First-principles data

Mo$_{2}$Ta$_{2}$C$_{3}$ (R3m) was studied in HSE06, where its density of states within about 0.2 eV of the Fermi level equals 0.361 states/eV per atom. Within PBEsol, ScSbS (P4/nmm) is found to have an energy of formation of -1.29 eV per atom. Within rMS-RPBEl, Ru$_{3}$As$_{2}$ (P-3m1) is found to have an energy of formation of -0.11 eV per atom. InTi$_{2}$TaB (P4/mmm) was studied in HISS, where its calculated band gap equals 0.00 eV. Within r2SCAN, Zn$_{4}$HfAg (P6/mmm) (with the lattice vectors of MgHfZn$_{4}$) is found to have a mean distance to the nearest neighbour of 2.632 Å and a mean distance from the Ag site to its 14 nearest neighbours of 2.965 Å. Hf$_{2}$Ba$_{3}$O$_{7}$ (I4/mmm) ((100) biaxial strain, ε = +0.75%) was studied in PET-OMat-S (machine-learned potential), where its volume equals 16.3 Å³ per atom. Within HSE06, RuFrCl$_{2}$F$_{4}$ (P-1) (remark: not the ground state) is found to have a calculated band gap of 2.45 eV. Within HSE06, SrFe2S4 (I4/m) (remark: without LO-TO splitting) is found to have a top optical phonon of 395 cm⁻¹. LaLiSTe (R-3m) (+0.75% biaxial strain in the (10-10) plane) was studied in PBEsol, where its volume equals 26.9 Å³ per atom. Within PBEsol, Sn2Ge3 (R3m) (remark: without LO-TO splitting) is found to have a top optical phonon of 260 cm⁻¹. Sr3Sn2O7 (Cmmm) was studied in rigid-ion Morse (force field), where its lowest optical phonon at the zone centre (negative if imaginary) equals -34.48 cm⁻¹. WMnB$_{4}$ (Immm) was studied in HISS, where its density of states within about 0.4 eV of the Fermi level equals 0.191 states/eV per atom, its spin polarisation near the Fermi level equals 31.37 % and its largest spin moment on one atom equals 4.160 μB.